Calculated properties

## Mg-doped wurtzite ZnO with Mg on 16.7% of cation sites, film orientation (0001), +3% biaxial strain, Zn$_{40}$Mg$_{8}$O$_{48}$ simulation cell, one quasi-random structure
LDA results
remark: the same calculation in HSE06 missed its lab check
computed E$_{gap}$ (counting any defect levels): 1.2 eV